DFT results

Q: What does r2SCAN give for ScTi4N5 (010) (Immm) (remark: on (010), O next to Sc, H to N)?
A: The r2SCAN dissociative adsorption energy of H2O (adjacent fragments) is -0.81 eV.

Task: estimate the r2SCAN+rVV10 result for Pt2BP7F24 (010) (Pm).
Answer: surface formation energy 0.09 J/m^2

Q: What does r2SCAN+rVV10 give for BaCd4Al12S21 (Fmm2)?
A: The theoretical density is 3.09 g/cc, the energy relative to the most stable decomposition products is 25 meV atom⁻¹ and the cohesive energy of the solid is 4.30 eV atom⁻¹.

Q: What does r2SCAN give for Ca10(O2)(PO4)6 (P-6) (spin-unpolarized)?
A: The heat of formation is -3.08 eV atom⁻¹.